crystal	system	theory	mean Cu-O bond length between added atoms and the substrate [Å]
fcc copper (111) surface with one adsorbed oxygen atom per cell	A = 89 Å² per surface cell	r2SCAN meta-GGA	1.87